DFT results

Compound	System	Functional	Remark	Ns↑ − Ns↓ in the atom's PAW sphere [electrons]	Spin-up minus spin-down p occupancy of the atom's PAW sphere [electrons]
reduced-density amorphous InGaZnO4 (ρ = 4.75 g cm⁻³)	O atom (neighbours Ga at 1.84 Å (which has 3 O), Zn at 1.92 Å (4 O), In at 2.08 Å (5 O); 2.85 Å from the defect) at an O vacancy (charge +1; the missing O was bonded to 2 In and 1 Ga; nearest metals In at 1.8 Å, Ga at 2.0 Å, Zn at 3.0 Å, In at 3.1 Å and Ga at 3.4 Å)	LAK on r²SCAN geometries	a learned potential made the glass; this form is never the stable one in HSE06	0.004	0.064
amorphous Ga-Zn-O with Ga:Zn = 1:2	O atom (neighbours Zn at 1.89 Å (which has 4 O), Zn at 1.98 Å (4 O), Ga at 2.01 Å (4 O), Zn at 2.12 Å (4 O); 2.99 Å from the defect) at an O vacancy (charge +1; the missing O was bonded to 1 Ga and 3 Zn; nearest metals Ga at 2.0 Å, Zn at 2.1 Å, Zn at 2.3 Å, Zn at 2.4 Å and Zn at 3.5 Å)	HSE06 on r²SCAN geometries	a learned potential made the glass; this form is never the stable one in HSE06	0.007	0.035